DFT results

- Te3SeO8 (C2): GGA-PBEsol shear modulus (Hill average) 22.85 GPa, Young's modulus (Hill average) 57.12 GPa, highest zone-centre vibration of the computed cell 768.3 cm⁻¹, Poisson's ratio (Hill average) 0.250, longitudinal speed of sound in a polycrystal 3.478 km/s, transverse speed of sound in a polycrystal 2.008 km/s
- MgTa2O6 (magnesium tantalate) (C2/m): SevenNet-l3i5 (machine-learned potential) shear modulus (Hill average) 32.45 GPa, Young's modulus (Hill average) 88.61 GPa, Poisson's ratio (Hill average) 0.365, longitudinal speed of sound in a polycrystal 4.685 km/s, transverse speed of sound in a polycrystal 2.158 km/s, elastic Debye temperature 309.7 K
- Li2BaSbP (I4mm): GGA-PBEsol shear modulus (Hill average) 32.89 GPa, Young's modulus (Hill average) 77.23 GPa, elastic constant C11 91.43 GPa, elastic constant C12 17.54 GPa, elastic constant C13 20.30 GPa, elastic constant C33 61.38 GPa
- CsAuTe3 (C2/c): PET-OMat-S (machine-learned potential) shear modulus (Hill average) 6.22 GPa, Young's modulus (Hill average) 15.79 GPa, highest zone-centre vibration of the computed cell 176.8 cm⁻¹, Poisson's ratio (Hill average) 0.271, longitudinal speed of sound in a polycrystal 1.840 km/s, transverse speed of sound in a polycrystal 1.032 km/s
- CaIn2Te4 (I4/m): PET-OMAD-S (machine-learned potential) shear modulus (Hill average) 9.29 GPa, Young's modulus (Hill average) 24.03 GPa, elastic constant C11 33.40 GPa, elastic constant C12 12.26 GPa, elastic constant C13 8.70 GPa, elastic constant C33 49.55 GPa
- BaAuZn2 (R3m): PET-OMAD-S (machine-learned potential) shear modulus (Hill average) 16.44 GPa, Young's modulus (Hill average) 44.30 GPa, elastic constant C11 91.80 GPa, elastic constant C12 47.63 GPa, elastic constant C13 24.89 GPa, elastic constant C33 68.25 GPa
- MoCu6Zn (P4/mmm): MACE-MPA-0 (machine-learned potential) shear modulus (Hill average) 43.08 GPa, Young's modulus (Hill average) 117.2 GPa, elastic constant C11 175.7 GPa, elastic constant C12 110.6 GPa, elastic constant C13 131.4 GPa, elastic constant C33 154.7 GPa
- La2PTe (P4/mmm): PET-OMat-S (machine-learned potential) shear modulus (Hill average) 32.68 GPa, Young's modulus (Hill average) 84.09 GPa, elastic constant C11 108.1 GPa, elastic constant C12 67.90 GPa, elastic constant C13 20.81 GPa, elastic constant C33 155.7 GPa
- Al6PAs2Sb3 (P3m1): GGA-PBEsol shear modulus (Hill average) 32.39 GPa, Young's modulus (Hill average) 82.85 GPa, elastic constant C11 109.2 GPa, elastic constant C12 42.18 GPa, elastic constant C13 32.29 GPa
- PCl3 (phosphorus trichloride) (P63): PET-MAD-S 1.6+D3(BJ) (machine-learned potential) shear modulus (Hill average) 3.47 GPa, Young's modulus (Hill average) 8.89 GPa, elastic constant C11 10.57 GPa, elastic constant C12 4.17 GPa, elastic constant C13 5.67 GPa, elastic constant C33 8.99 GPa
- K2MgHfTe4 (I-42m): PET-OMAD-S (machine-learned potential) shear modulus (Hill average) 9.95 GPa, Young's modulus (Hill average) 25.40 GPa, elastic constant C11 31.11 GPa, elastic constant C12 10.21 GPa, elastic constant C13 9.08 GPa, elastic constant C33 56.81 GPa
- BaPtZn2Si (I4mm): PET-OMat-S (machine-learned potential) shear modulus (Hill average) 23.79 GPa, Young's modulus (Hill average) 63.90 GPa, elastic constant C11 99.52 GPa, elastic constant C12 37.98 GPa, elastic constant C13 60.29 GPa, elastic constant C33 98.84 GPa
- ZnGePAs (Cc): PET-OMat-S (machine-learned potential) shear modulus (Hill average) 42.25 GPa, Young's modulus (Hill average) 104.2 GPa, Poisson's ratio (Hill average) 0.234, longitudinal speed of sound in a polycrystal 5.131 km/s, transverse speed of sound in a polycrystal 3.025 km/s, elastic Debye temperature 356.5 K
- Cd4ZnHgSe6 (P1): GGA-PBEsol shear modulus (Hill average) 16.83 GPa, Young's modulus (Hill average) 45.71 GPa, highest zone-centre vibration of the computed cell 201.0 cm⁻¹, energy of mixing from Cd2HgSe3 and Cd2ZnSe3 in the Cc structure 3.122 meV/atom, Poisson's ratio (Hill average) 0.358, longitudinal speed of sound in a polycrystal 3.544 km/s
- ScAgTe2 (P-3m1): GGA-PBEsol shear modulus (Hill average) 22.78 GPa, Young's modulus (Hill average) 60.93 GPa, elastic constant C11 90.15 GPa, elastic constant C12 45.04 GPa, elastic constant C13 49.24 GPa, elastic constant C33 95.82 GPa
- Ag2ZnSiS4 (I-4): PET-MAD-S 1.6 (machine-learned potential) shear modulus (Hill average) 15.30 GPa, Young's modulus (Hill average) 42.44 GPa, elastic constant C11 81.90 GPa, elastic constant C12 58.71 GPa, elastic constant C13 54.31 GPa, elastic constant C33 69.40 GPa
- KCe2FeO6 (R-3): GGA-PBEsol shear modulus (Hill average) 32.75 GPa, Young's modulus (Hill average) 84.06 GPa, elastic constant C11 169.1 GPa, elastic constant C12 81.94 GPa, elastic constant C13 6.38 GPa, elastic constant C33 102.0 GPa
- Ca3Cu2Ga (P4/mmm): MACE-MPA-0 (machine-learned potential) shear modulus (Hill average) 24.41 GPa, Young's modulus (Hill average) 60.26 GPa, elastic constant C11 70.87 GPa, elastic constant C12 20.22 GPa, elastic constant C13 25.46 GPa, elastic constant C33 56.79 GPa
- ordered CaMg1.5Cd0.5Sb2 (Cm): PET-OMAD-S (machine-learned potential) shear modulus (Hill average) 25.28 GPa, Young's modulus (Hill average) 62.89 GPa, highest zone-centre vibration of the computed cell 266.9 cm⁻¹, energy of mixing from CaMg2Sb2 and CaCd2Sb2 in the P-3m1 structure -4.692 meV/atom, Poisson's ratio (Hill average) 0.244, longitudinal speed of sound in a polycrystal 4.066 km/s
- AlIn2GaS2Se4 (P1): PET-OMat-S (machine-learned potential) shear modulus (Hill average) 14.41 GPa, Young's modulus (Hill average) 35.26 GPa, highest zone-centre vibration of the computed cell 463.1 cm⁻¹, energy of mixing from InGaSSe2 and AlInSSe2 in the Cc structure 0.305 meV/atom, Poisson's ratio (Hill average) 0.224, longitudinal speed of sound in a polycrystal 3.086 km/s
- HfTi2Zn (P4/mmm): PET-MAD-S 1.6 (machine-learned potential) (remark: doubtful: it relaxed to a cell whose proportions differ from the given one's by over 8%) shear modulus (Hill average) 39.34 GPa, Young's modulus (Hill average) 104.2 GPa, Poisson's ratio (Hill average) 0.324, longitudinal speed of sound in a polycrystal 4.363 km/s, transverse speed of sound in a polycrystal 2.227 km/s, elastic Debye temperature 284.7 K
- AgAlSTe (Cc): PET-MAD-S 1.6 (machine-learned potential) shear modulus (Hill average) 17.83 GPa, Young's modulus (Hill average) 48.02 GPa, Poisson's ratio (Hill average) 0.347, longitudinal speed of sound in a polycrystal 3.987 km/s, transverse speed of sound in a polycrystal 1.932 km/s, elastic Debye temperature 219.3 K
- MoW2Co (Ama2): SevenNet-0 (machine-learned potential) shear modulus (Hill average) 80.97 GPa, Young's modulus (Hill average) 224.4 GPa, highest zone-centre vibration of the computed cell 286.0 cm⁻¹, energy of mixing from Mo3Co and W3Co in the Pm-3n structure -24.83 meV/atom, Poisson's ratio (Hill average) 0.386, longitudinal speed of sound in a polycrystal 5.456 km/s
- NbIr2 (Cmcm): MACE-MPA-0 (machine-learned potential) shear modulus (Hill average) 137.9 GPa, Young's modulus (Hill average) 357.7 GPa, Poisson's ratio (Hill average) 0.297, longitudinal speed of sound in a polycrystal 5.322 km/s, transverse speed of sound in a polycrystal 2.860 km/s, elastic Debye temperature 379.9 K